[r2SCAN+rVV10, harmonic] hexagonal RbAuTe in No. 194: root-mean-square displacement of Te along one axis at 298 K by r2SCAN with dispersion forces = 0.123 Å
[r2SCAN+rVV10, harmonic] trigonal KRhTe2 in No. 164, element: Te: root-mean-square displacement of Te along one axis at 298 K by r2SCAN with dispersion forces = 0.082 Å